{"compound": "LaNiTeO6", "space_group": "C2", "method": "r2SCAN+U and HSE06", "ε(0)": 15}
{"compound": "Co₅Nb₄As₅", "space_group": "I4̄", "method": "r2SCAN", "ε(0)": 28}